Computed values

* InSbO3 in R3m: PBEsol on HSE06 bands+SOC electron mobility averaged over all directions at room temperature 54.53 cm² V⁻¹ s⁻¹, mobility of electrons within the basal plane at room temperature 53.94 cm² V⁻¹ s⁻¹, c-axis component of the electron mobility tensor at room temperature 55.71 cm² V⁻¹ s⁻¹
* GaN, -2.4% uniaxial strain along [1-100]: PBEsol on HSE06 bands+SOC electron mobility averaged over all directions at room temperature 1754 cm² V⁻¹ s⁻¹, electron mobility parallel to the applied stress at room temperature 1725 cm² V⁻¹ s⁻¹, average electron mobility perpendicular to the stress at room temperature 1769 cm² V⁻¹ s⁻¹, μ_h (300 K, directional average) 141.5 cm² V⁻¹ s⁻¹, 300 K mobility of holes in the loading direction 299.6 cm² V⁻¹ s⁻¹, μ_p (⊥ stress, avg., 300 K) 62.40 cm² V⁻¹ s⁻¹; vs measured: unstrained GaN (wurtzite, P63mc): electron mobility 1250 cm²/(V s) (298 K), hole mobility 30 cm²/(V s) (highest value)
* Sc2InAlN4 in C2/m, -0.8% uniaxial strain along [100]: PBEsol on HSE06 bands+SOC electron mobility averaged over all directions at room temperature 149.2 cm² V⁻¹ s⁻¹, electron mobility parallel to the applied stress at room temperature 131.6 cm² V⁻¹ s⁻¹, average electron mobility perpendicular to the stress at room temperature 158.0 cm² V⁻¹ s⁻¹
* SrSe3 in P-421m: PBEsol on HSE06 bands+SOC electron mobility averaged over all directions at room temperature 30.18 cm² V⁻¹ s⁻¹, mobility of electrons within the basal plane at room temperature 36.12 cm² V⁻¹ s⁻¹, c-axis component of the electron mobility tensor at room temperature 18.29 cm² V⁻¹ s⁻¹